RPBE on rescaled r²SCAN geometries run on Al3Cu2 [P-3m1], unsupported 0.5-nm-thick nanosheet with (0001) faces, made, 5 atomic planes, both surfaces ending in Al 0.95 Å above the adjacent Cu plane as cut finished: Fermi-level DOS per atom = 0.488 states/(eV atom)
r²SCAN + Kubo-Greenwood on PBEsol geometries run on dinickel silicide [Pnma], randomly distributed Ni_Si substitutional defects, defect concentration 36% on the Si sublattice, 12.0 per 100 sites overall, FM starting configuration, frozen lattice, orientationally averaged (remark: a cell changed shape, which a film might not allow; this functional tends to overestimate metals' moments) finished: ρ0↑ (↑ = spin parallel to the starting moments) = 99 micro-ohm cm, ρ0↓ (↓ = spin antiparallel to the starting moments) = 180 micro-ohm cm
PBEsol on rescaled r²SCAN geometries run on ScAl2 [Fd-3m], unsupported 0.65-nm-thick nanosheet with (111) faces, made, 5 atomic planes, both surfaces ending in Al 1.64 Å above the adjacent Sc plane as cut finished: Fermi-level DOS per atom = 0.590 states/(eV atom)
HSE06 on r²SCAN geometries run on amorphous In-Ga-Zn oxide (In:Ga:Zn = 4:2:3), In atom (bonded to 6 O; 3.86 Å from the defect) at an O vacancy holding one H (charge -1; as H on metal; the missing O was bonded to 1 In, 1 Ga and 1 Zn; nearest metals Ga at 1.8 Å, Zn at 2.5 Å, In at 2.6 Å, Zn at 3.0 Å and In at 3.5 Å) (remark: such values missed their lab check, which had only other elements; a learned potential made the glass; it may ionize in a larger cell; metals trap two of the electrons, and in HSE06 such forms are almost never as stable as charge +1) finished: ¹¹⁵In nuclear quadrupole coupling constant (C_Q) = 130 MHz
DFT-HSE06 run on w-aluminum nitride, sulfur–silicon complex (S_N–Si_Al), charge +1, spin 1/2, about Cs symmetry, nucleus: S with 3 Al at 2.23 to 2.27 Å and 1 Si at 2.30 Å, part of the defect, 2.3 Å from the atom with the most spin (remark: the isotropic part lacks core polarization) finished: A_iso(³³S) = 2.09 MHz, ³³S anisotropic hf interaction constant b (A_parallel = a_iso + 2b) = 0.39 MHz
HSE06-D3//r²SCAN+rVV10 run on Si2H6 on hydroxylated wurtzite-phase ZnO(0001) carrying 5.6 μ-OH groups per nm², non-dissociative adsorption, θ = 0.92 nm⁻² (remark: not checked against measurements; the slab has an unscreened polarization field; at best metastable, as a reacted form is lower in r2SCAN+rVV10; a bond of the surface opens) finished: adsorption energy, defined as E(adsorbate/surface) − E(surface) − E(free adsorbate) = -1.13 eV
DFT-r2SCAN run on amorphous oxide with a metal composition of In:Ga:Zn = 5:1:3, O atom (bonded to 3 In and 1 Zn; to 3 In without the defect; 2.96 Å from the defect) at an O vacancy holding one H (charge -1; as H on metal; the missing O was bonded to 2 In and 2 Zn; nearest metals In at 1.7 Å, In at 2.0 Å, Zn at 2.3 Å, Zn at 2.9 Å and Ga at 3.6 Å) (remark: such values missed their lab check; a learned potential made the glass; it may ionize in a larger cell; metals trap two of the electrons, and in HSE06 such forms are almost never as stable as charge +1) finished: C_Q(¹⁷O) = 2.91 MHz, asymmetry parameter of the nuclear quadrupole interaction = 0.09
HSE06 ΔSCF on r²SCAN geometries run on monoclinic zirconium dioxide [P21/c], germanium–scandium complex (Ge_Zr–Sc_Zr), charge -1, atom: Sc with 7 O at 2.03 to 2.67 Å, part of the defect (remark: such values missed their lab check, which had only other elements) finished: Sc 2p core-level binding energy shift relative to substitutional Sc on the Zr site in charge state -1 = 0.01 eV
r²SCAN+rVV10 run on HF-adsorbed anatase TiO2(001) (1.6 HF/nm², initially bare), 1.28 nm² surface cell (remark: a rebuilt layer, which a real surface needn't reach; from a provisional projection; the starting surface has a lower form) finished: back-bond strength as mean ICOHP before modification, Ti–O bonds that stay intact at surface Ti bonding to 1 added F = -5.12 eV, post-modification mean ICOHP of surviving back bonds to O at surface Ti bonded to 1 added F = -4.78 eV
r²SCAN-D4//ωB97X-D3(BJ) run on gas-phase reaction Ir(cod)Cp + N2H4 → Ir(NH2NH)(cod) + CpH, cod: 1,5-cyclooctadiene (remark: the same calculation in ωB97M-V missed its lab check on activation energies; the saddle lies below the separated products) finished: ΔH‡(298 K) relative to separated reactants on the singlet surface = 86.0 kJ/mol
DFT-r2SCAN run on Ru at the Ir Σ3 (111)[1-10] symmetric tilt GB (fcc), solute concentration at the boundary of 1 atom/0.77 nm² (remark: not checked against measurements) finished: free-surface segregation energy, ΔE_seg^FS, relative to substitutional solute in bulk Ir, for the lowest-energy site on either fracture surface (negative = segregation favored) = -0.10 eV
DFT-HSE06 run on model 3 of an O vacancy near the interface of SiO2 on polar 4H-SiC faces, 0.8 Å inside the amorphous SiO2 layer from interface 1, which it forms with the Si face ((0001)) of 4H-SiC, at a site with 2 bonds to Si (remark: one site in one model) finished: total spin moment in charge state +2 = 0.00 μ_B, minimum Si–Si distance across the vacancy (q = +2) = 3.59 angstrom